| Crystal | Case | Theory | Remark | Result |
|---|---|---|---|---|
| amorphous Ga-Zn oxide (Ga:Zn = 1:1) | O atom (neighbours Ga at 1.84 Å (which has 3 O), Ga at 1.98 Å (5 O), Zn at 1.98 Å (4 O); 2.78 Å from the defect) at an O vacancy holding one H (charge 0; as H on metal; the missing O was bonded to 2 Ga and 1 Zn; nearest metals Ga at 1.6 Å, Ga at 2.0 Å, Zn at 2.2 Å, Ga at 3.3 Å and Ga at 3.5 Å) | LAK on r2SCAN geometries | a learned potential made the glass; it may ionize in a larger cell; this form is never the stable one in HSE06 | integrated s spin density within the atom's PAW sphere 0.009 electrons; p-orbital spin population in the atom's PAW sphere 0.065 electrons |
| amorphous oxide with a metal composition of In:Ga:Zn = 4:2:3 | In atom (neighbours O at 2.09, 2.11, 2.16, 2.18 and 2.20 Å; nearest metal In at 3.22 Å; 4.87 Å from the defect) at an O vacancy (charge +1; the missing O was bonded to 3 In; nearest metals In at 1.9 Å, In at 2.2 Å, In at 2.3 Å, Ga at 3.0 Å and Zn at 3.1 Å) | LAK on r2SCAN geometries | a learned potential made the glass; it may ionize in a larger cell; this form is never the stable one in HSE06 | integrated s spin density within the atom's PAW sphere 0.004 electrons; p-orbital spin population in the atom's PAW sphere 0.003 electrons; l = 2 spin population in the atom's PAW augmentation sphere 0.001 electrons |
| amorphous oxide with a metal composition of In:Ga:Zn = 3:2:1 | In atom (neighbours O at 2.06, 2.11, 2.12, 2.13, 2.40 and 2.47 Å; nearest metal In at 3.11 Å; 4.9 Å from the defect) at an O vacancy (charge +1; the missing O was bonded to 2 In and 2 Ga; nearest metals Ga at 1.8 Å, Ga at 1.9 Å, In at 2.2 Å, In at 2.4 Å and Ga at 3.5 Å) | HSE06 on r2SCAN geometries | a learned potential made the glass; this form is never the stable one in HSE06 | integrated s spin density within the atom's PAW sphere 0.004 electrons; p-orbital spin population in the atom's PAW sphere 0.004 electrons; l = 2 spin population in the atom's PAW augmentation sphere 0.002 electrons |
| amorphous oxide with a metal composition of In:Ga:Zn = 2:1:1 | O atom (neighbours Ga at 1.88 Å (which has 5 O), Zn at 2.06 Å (4 O), Zn at 2.07 Å (4 O), In at 2.21 Å (6 O); H at 2.21 Å; 2.21 Å from the defect) at interstitial H (charge 0; as H on metal; nearest metals Zn at 1.8 Å, Zn at 1.9 Å, In at 2.0 Å, Zn at 2.4 Å and Ga at 3.2 Å) | r²SCAN | a learned potential made the glass; this form is never the stable one in HSE06 | integrated s spin density within the atom's PAW sphere 0.006 electrons; p-orbital spin population in the atom's PAW sphere 0.093 electrons |
| amorphous Ga-Zn-O with Ga:Zn = 1:5 | Zn atom (neighbours O at 1.93, 1.95 and 1.96 Å; nearest metal Ga at 2.67 Å; 4.94 Å from the defect) at an O vacancy holding one H (charge 0; as H on metal; the missing O was bonded to 1 Ga and 2 Zn; nearest metals Zn at 1.8 Å, Zn at 2.1 Å, Zn at 2.7 Å, Zn at 2.8 Å and Ga at 2.8 Å) | LAK on r2SCAN geometries | a learned potential made the glass; the structure isn't a minimum in HSE06; this form is never the stable one in HSE06 | integrated s spin density within the atom's PAW sphere 0.050 electrons; p-orbital spin population in the atom's PAW sphere 0.056 electrons; l = 2 spin population in the atom's PAW augmentation sphere 0.006 electrons |
| low-density amorphous structure of InGaZnO₄ at 4.75 grams per cubic centimetre | O atom (neighbours Zn at 1.94 Å (which has 4 O), Ga at 1.95 Å (4 O), In at 2.13 Å (5 O), In at 2.44 Å (5 O); 2.93 Å from the defect) at an O vacancy (charge +1; the missing O was bonded to 1 In and 3 Zn; nearest metals In at 2.1 Å, Zn at 2.1 Å, Zn at 2.4 Å, Zn at 3.0 Å and Zn at 3.1 Å) | r²SCAN | a learned potential made the glass; it may ionize in a larger cell; this form is never the stable one in HSE06 | integrated s spin density within the atom's PAW sphere 0.008 electrons; p-orbital spin population in the atom's PAW sphere 0.028 electrons |
| amorphous In-Ga-Zn oxide (In:Ga:Zn = 1:4:1) | O atom (neighbours Ga at 1.91 Å (which has 4 O), Zn at 1.99 Å (5 O), Ga at 2.02 Å (5 O), Zn at 2.14 Å (4 O); 2.33 Å from the defect) at an O vacancy holding two H (charge +1; as two H on metals; the missing O was bonded to 3 Ga and 1 Zn; nearest metals Ga at 1.8 Å, Ga at 2.0 Å, Ga at 2.4 Å, Zn at 2.5 Å and Ga at 3.5 Å) | HSE06 on r2SCAN geometries | a learned potential made the glass; the structure isn't a minimum in HSE06; this form is never the stable one in HSE06 | integrated s spin density within the atom's PAW sphere 0.007 electrons; p-orbital spin population in the atom's PAW sphere 0.100 electrons |
| amorphous oxide with a metal composition of In:Ga:Zn = 1:1:2 | In atom (neighbours O at 2.13, 2.13, 2.20, 2.21, 2.21 and 2.38 Å; nearest metal Zn at 2.94 Å; 4.74 Å from the defect) at an O vacancy (charge +1; the missing O was bonded to 1 Ga and 2 Zn; nearest metals Ga at 1.8 Å, Zn at 2.0 Å, Zn at 2.4 Å, Zn at 3.5 Å and Zn at 3.7 Å) | HSE06 on r2SCAN geometries | a learned potential made the glass; this form is never the stable one in HSE06 | integrated s spin density within the atom's PAW sphere 0.003 electrons; p-orbital spin population in the atom's PAW sphere 0.003 electrons; l = 2 spin population in the atom's PAW augmentation sphere 0.001 electrons |
| amorphous Ga2O3 | Ga atom (neighbours O at 1.87, 1.89, 1.92, 1.97 and 1.99 Å; nearest metal Ga at 2.90 Å; 4.7 Å from the defect) at an O vacancy (charge +1; the missing O was bonded to 3 Ga; nearest metals Ga at 1.7 Å, Ga at 2.1 Å, Ga at 2.4 Å, Ga at 3.2 Å and Ga at 3.4 Å) | LAK on r2SCAN geometries | a learned potential made the glass; this form is never the stable one in HSE06 | integrated s spin density within the atom's PAW sphere 0.007 electrons; p-orbital spin population in the atom's PAW sphere 0.006 electrons; l = 2 spin population in the atom's PAW augmentation sphere 0.001 electrons |
| amorphous oxide with a metal composition of In:Ga:Zn = 2:1:2 | In atom (neighbours O at 2.00, 2.05, 2.13 and 2.18 Å; nearest metal Zn at 3.15 Å; 2.49 Å from the defect) at an O vacancy (charge +1; the missing O was bonded to 1 In and 3 Zn; nearest metals Zn at 1.5 Å, Zn at 2.1 Å, In at 2.5 Å, Zn at 3.5 Å and Ga at 3.6 Å) | HSE06 on r2SCAN geometries | a learned potential made the glass; it may ionize in a larger cell; this form is never the stable one in HSE06 | integrated s spin density within the atom's PAW sphere 0.014 electrons; p-orbital spin population in the atom's PAW sphere 0.013 electrons; l = 2 spin population in the atom's PAW augmentation sphere 0.006 electrons |
| amorphous In-Ga-O with In:Ga = 1:1 | Ga atom (neighbours O at 1.81, 1.83 and 1.83 Å; nearest metal Ga at 2.73 Å; 1.77 Å from the defect) at an O vacancy (charge +1; the missing O was bonded to 1 In and 2 Ga; nearest metals Ga at 1.7 Å, Ga at 1.8 Å, In at 2.5 Å, In at 3.5 Å and In at 3.8 Å) | HSE06 on r2SCAN geometries | a learned potential made the glass; this form is never the stable one in HSE06 | integrated s spin density within the atom's PAW sphere 0.030 electrons; p-orbital spin population in the atom's PAW sphere 0.071 electrons; l = 2 spin population in the atom's PAW augmentation sphere 0.019 electrons |
| amorphous In-Ga-Zn oxide (In:Ga:Zn = 2:1:3) | H atom (neighbours Ga at 1.55 Å (which has 3 O), Zn at 1.98 Å (4 O); nearest O at 2.41 and 2.62 Å) at an O vacancy holding one H (charge 0; as H on metal; the missing O was bonded to 2 In, 1 Ga and 1 Zn; nearest metals In at 1.7 Å, In at 1.8 Å, Ga at 2.5 Å, Zn at 2.6 Å and Zn at 3.2 Å) | HSE06 on r2SCAN geometries | a learned potential made the glass; this form is never the stable one in HSE06 | integrated s spin density within the atom's PAW sphere 0.009 electrons |
| amorphous oxide with a metal composition of In:Ga:Zn = 1:3:6 | Zn atom (neighbours O at 1.90, 1.92, 1.93 and 1.94 Å; nearest metal Zn at 2.89 Å; 4.36 Å from the defect) at an O vacancy holding two H (charge +1; as two H on metals; the missing O was bonded to 4 Zn; nearest metals Zn at 1.8 Å, Zn at 2.1 Å, Zn at 2.5 Å, Zn at 2.8 Å and Ga at 3.4 Å) | HSE06 on r2SCAN geometries | a learned potential made the glass; the structure isn't a minimum in HSE06; this form is never the stable one in HSE06 | integrated s spin density within the atom's PAW sphere -0.016 electrons; p-orbital spin population in the atom's PAW sphere 0.009 electrons; l = 2 spin population in the atom's PAW augmentation sphere 0.084 electrons |
| amorphous In-Zn-O with In:Zn = 1:5 | Zn atom (neighbours O at 1.93, 1.93, 2.03 and 2.04 Å; nearest metal Zn at 2.82 Å; 4.08 Å from the defect) at an O vacancy holding two H (charge +1; as two H on metals; the missing O was bonded to 4 Zn; nearest metals Zn at 1.8 Å, Zn at 1.9 Å, Zn at 2.3 Å, Zn at 2.4 Å and Zn at 3.1 Å) | HSE06 on r2SCAN geometries | a learned potential made the glass; the structure isn't a minimum in HSE06; this form is never the stable one in HSE06 | integrated s spin density within the atom's PAW sphere -0.002 electrons; p-orbital spin population in the atom's PAW sphere 0.004 electrons; l = 2 spin population in the atom's PAW augmentation sphere 0.011 electrons |
| amorphous oxide with a metal composition of In:Ga:Zn = 4:1:1 | O atom (neighbours Ga at 1.87 Å (which has 4 O), Ga at 1.88 Å (3 O), In at 2.15 Å (5 O); 3.97 Å from the defect) at an O vacancy holding one H (charge 0; as H on metal; the missing O was bonded to 3 In and 1 Ga; nearest metals In at 2.1 Å, In at 2.4 Å, Ga at 2.6 Å, In at 3.0 Å and In at 3.0 Å) | LAK on r2SCAN geometries | a learned potential made the glass; this form is never the stable one in HSE06 | integrated s spin density within the atom's PAW sphere 0.005 electrons; p-orbital spin population in the atom's PAW sphere 0.055 electrons |
| amorphous In-Ga-O with In:Ga = 3:1 | O atom (neighbours Ga at 1.81 Å (which has 3 O), In at 2.11 Å (5 O), In at 2.15 Å (6 O); 2.98 Å from the defect) at an O vacancy (charge +1; the missing O was bonded to 2 In and 2 Ga; nearest metals Ga at 1.8 Å, Ga at 2.2 Å, In at 2.5 Å, In at 2.6 Å and In at 3.6 Å) | r²SCAN | a learned potential made the glass; it may ionize in a larger cell; this form is never the stable one in HSE06 | integrated s spin density within the atom's PAW sphere 0.007 electrons; p-orbital spin population in the atom's PAW sphere 0.040 electrons |
| amorphous oxide with a metal composition of In:Ga:Zn = 1:2:1 | O atom (neighbours Ga at 1.82 Å (which has 3 O), Zn at 1.89 Å (5 O), Zn at 1.93 Å (4 O); 2.41 Å from the defect) at an O vacancy (charge +1; the missing O was bonded to 1 In, 2 Ga and 1 Zn; nearest metals Ga at 1.8 Å, In at 1.9 Å, Ga at 2.1 Å, Zn at 2.5 Å and Zn at 3.5 Å) | LAK on r2SCAN geometries | a learned potential made the glass; this form is never the stable one in HSE06 | integrated s spin density within the atom's PAW sphere 0.004 electrons; p-orbital spin population in the atom's PAW sphere 0.055 electrons |
| amorphous Ga-Zn-O with Ga:Zn = 1:2 | Zn atom (neighbours O at 1.85, 1.94, 1.96 and 2.06 Å; nearest metal Zn at 2.75 Å; 4.87 Å from the defect) at an O vacancy holding one H (charge 0; as H on metal; the missing O was bonded to 2 Ga and 1 Zn; nearest metals Zn at 1.6 Å, Ga at 1.8 Å, Zn at 3.0 Å, Ga at 3.0 Å and Zn at 3.4 Å) | HSE06 on r2SCAN geometries | a learned potential made the glass; this form is never the stable one in HSE06 | integrated s spin density within the atom's PAW sphere -0.001 electrons; p-orbital spin population in the atom's PAW sphere -0.001 electrons; l = 2 spin population in the atom's PAW augmentation sphere 0.002 electrons |
| amorphous oxide with a metal composition of In:Ga:Zn = 1:3:2 | In atom (neighbours O at 2.08, 2.17, 2.21, 2.23, 2.28 and 2.37 Å; nearest metal Zn at 3.11 Å; 6.29 Å from the defect) at an O vacancy holding one H (charge 0; as H on metal; the missing O was bonded to 3 Ga; nearest metals Ga at 1.9 Å, Ga at 1.9 Å, Ga at 2.5 Å, Ga at 3.3 Å and Ga at 3.3 Å) | r²SCAN | a learned potential made the glass; this form is never the stable one in HSE06 | integrated s spin density within the atom's PAW sphere 0.002 electrons; p-orbital spin population in the atom's PAW sphere 0.000 electrons; l = 2 spin population in the atom's PAW augmentation sphere 0.000 electrons |
| amorphous In-Zn-O with In:Zn = 1:1 | In atom (neighbours O at 2.09, 2.12, 2.16, 2.22 and 2.58 Å; nearest metal Zn at 3.00 Å; 2.09 Å from the defect) with the most spin in its sphere at an O vacancy (charge +1; the missing O was bonded to 3 In and 1 Zn; nearest metals Zn at 1.8 Å, In at 2.1 Å, In at 2.1 Å, In at 2.9 Å and In at 3.1 Å) | HSE06 on r2SCAN geometries | a learned potential made the glass; it may ionize in a larger cell; this form is never the stable one in HSE06 | integrated s spin density within the atom's PAW sphere 0.060 electrons; p-orbital spin population in the atom's PAW sphere 0.041 electrons; l = 2 spin population in the atom's PAW augmentation sphere 0.011 electrons |
| amorphous In-Ga-O with In:Ga = 1:2 | Ga atom (neighbours O at 1.79, 1.84, 1.86 and 1.94 Å; nearest metal Ga at 2.83 Å; 4.41 Å from the defect) at an O vacancy (charge +1; the missing O was bonded to 2 In and 2 Ga; nearest metals Ga at 1.7 Å, In at 2.0 Å, In at 2.4 Å, Ga at 2.5 Å and Ga at 3.4 Å) | HSE06 on r2SCAN geometries | a learned potential made the glass; this form is never the stable one in HSE06 | integrated s spin density within the atom's PAW sphere 0.003 electrons; p-orbital spin population in the atom's PAW sphere 0.003 electrons; l = 2 spin population in the atom's PAW augmentation sphere 0.000 electrons |
| amorphous In-Zn-O with In:Zn = 1:2 | O atom (neighbours Zn at 1.95 Å (which has 4 O), Zn at 1.99 Å (4 O), Zn at 2.06 Å (4 O), In at 2.22 Å (4 O); 2.88 Å from the defect) at an O vacancy holding one H (charge 0; as H on metal; the missing O was bonded to 1 In and 3 Zn; nearest metals In at 1.9 Å, Zn at 1.9 Å, In at 2.4 Å, In at 2.6 Å and Zn at 3.2 Å) | HSE06 on r2SCAN geometries | a learned potential made the glass; it may ionize in a larger cell; this form is never the stable one in HSE06 | integrated s spin density within the atom's PAW sphere 0.006 electrons; p-orbital spin population in the atom's PAW sphere 0.047 electrons |
| amorphous In-Ga-Zn oxide (In:Ga:Zn = 3:1:2) | O atom (neighbours Ga at 1.88 Å (which has 4 O), Ga at 1.89 Å (4 O), Ga at 1.90 Å (3 O); 3.1 Å from the defect) at an O vacancy (charge +1; the missing O was bonded to 2 In, 1 Ga and 1 Zn; nearest metals Ga at 1.8 Å, In at 2.2 Å, In at 2.6 Å, Zn at 2.7 Å and Ga at 3.7 Å) | LAK on r2SCAN geometries | a learned potential made the glass; it may ionize in a larger cell; this form is never the stable one in HSE06 | integrated s spin density within the atom's PAW sphere 0.007 electrons; p-orbital spin population in the atom's PAW sphere 0.051 electrons |
| amorphous Ga-Zn-O with Ga:Zn = 5:1 | O atom (neighbours Ga at 1.84 Å (which has 4 O), Ga at 1.87 Å (5 O), Ga at 1.96 Å (3 O); 2.93 Å from the defect) at an O vacancy holding one H (charge 0; as H on metal; the missing O was bonded to 3 Ga; nearest metals Ga at 1.8 Å, Ga at 2.0 Å, Ga at 2.1 Å, Ga at 3.2 Å and Ga at 3.4 Å) | r²SCAN | a learned potential made the glass; it may ionize in a larger cell; this form is never the stable one in HSE06 | integrated s spin density within the atom's PAW sphere 0.014 electrons; p-orbital spin population in the atom's PAW sphere 0.032 electrons |
| amorphous Ga-Zn oxide (Ga:Zn = 2:1) | O atom (neighbours Ga at 1.88 Å (which has 4 O), Ga at 1.89 Å (3 O), Ga at 1.92 Å (4 O); 3.13 Å from the defect) at an O vacancy (charge +1; the missing O was bonded to 3 Ga; nearest metals Ga at 1.8 Å, Ga at 1.8 Å, Ga at 2.6 Å, Ga at 3.5 Å and Ga at 3.5 Å) | r²SCAN | a learned potential made the glass; this form is never the stable one in HSE06 | integrated s spin density within the atom's PAW sphere 0.006 electrons; p-orbital spin population in the atom's PAW sphere 0.058 electrons |
| amorphous oxide with a metal composition of In:Ga:Zn = 5:1:6 | H atom (neighbours Zn at 1.75 Å (which has 3 O), Zn at 1.87 Å (4 O), In at 2.24 Å (3 O); nearest O at 2.48 and 2.60 Å) at an O vacancy holding one H (charge 0; as H on metal; the missing O was bonded to 2 In and 2 Zn; nearest metals Zn at 1.9 Å, Zn at 2.1 Å, In at 2.1 Å, In at 2.3 Å and In at 3.7 Å) | LAK on r2SCAN geometries | a learned potential made the glass; this form is never the stable one in HSE06 | integrated s spin density within the atom's PAW sphere 0.076 electrons |
| amorphous In-Ga oxide (In:Ga = 1:5) | Ga atom (neighbours O at 1.83, 1.83, 1.88 and 1.98 Å; nearest metal Ga at 2.81 Å; 2.06 Å from the defect) at an O vacancy (charge +1; the missing O was bonded to 1 In and 2 Ga; nearest metals Ga at 2.1 Å, In at 2.1 Å, Ga at 2.6 Å, Ga at 2.9 Å and Ga at 3.4 Å) | HSE06 on r2SCAN geometries | a learned potential made the glass; it may ionize in a larger cell; this form is never the stable one in HSE06 | integrated s spin density within the atom's PAW sphere 0.021 electrons; p-orbital spin population in the atom's PAW sphere 0.013 electrons; l = 2 spin population in the atom's PAW augmentation sphere 0.006 electrons |
| amorphous oxide with a metal composition of In:Ga:Zn = 5:1:3 | O atom (neighbours Ga at 1.83 Å (which has 3 O), Zn at 1.95 Å (4 O), In at 2.16 Å (6 O); 2.6 Å from the defect) at an O vacancy (charge +1; the missing O was bonded to 1 In, 1 Ga and 1 Zn; nearest metals Ga at 1.6 Å, Zn at 1.7 Å, In at 2.3 Å, Zn at 3.4 Å and In at 3.5 Å) | LAK on r2SCAN geometries | a learned potential made the glass; it may ionize in a larger cell; this form is never the stable one in HSE06 | integrated s spin density within the atom's PAW sphere 0.006 electrons; p-orbital spin population in the atom's PAW sphere 0.058 electrons |
| amorphous oxide with a metal composition of In:Ga:Zn = 1:1:4 | Ga atom (neighbours O at 1.82, 1.84, 1.87 and 1.93 Å; nearest metal Zn at 2.98 Å; 4.17 Å from the defect) at an O vacancy (charge +1; the missing O was bonded to 1 In, 1 Ga and 1 Zn; nearest metals Ga at 1.7 Å, In at 2.1 Å, Zn at 2.4 Å, In at 3.5 Å and In at 3.5 Å) | HSE06 on r2SCAN geometries | a learned potential made the glass; it may ionize in a larger cell; this form is never the stable one in HSE06 | integrated s spin density within the atom's PAW sphere 0.003 electrons; p-orbital spin population in the atom's PAW sphere 0.003 electrons; l = 2 spin population in the atom's PAW augmentation sphere 0.001 electrons |